{"formula": "neutral complex [MoO(C₄H₄O₆)(OH)(H₂O)₂] in water", "case": "octahedral, doublet, ligand bound by 1 alcohol O and 1 carboxyl O, protonated at alcohol O and carboxyl O; ligand, in any protonation state: L-tartrate", "xc": "B3LYP-D4/C-PCM with 12 explicit outer waters", "number of hydrogen bonds accepted from the outer waters": 5}